Computed values

Formula, Space group, System, Theory, Remark, Result
anti-Ruddlesden-Popper Ca4Sb2O, I4/mmm, Sb vacancy, r2SCAN+rVV10 with HSE06 band edges, further charges may be stable, emission FWHM at 300 K for electron capture in charge state +2 0.34 eV
orthorhombic MgSe2O5, "Pbcn, No. 60", Li_i, r2SCAN with HSE06 band edges, further charges may be stable, emission FWHM at 300 K for hole capture in charge state 0 0.77 eV